First-principles data

## Sr2Au3Hg in P-6m2
r²SCAN results
net spin moment: 0.00 Bohr magnetons per atom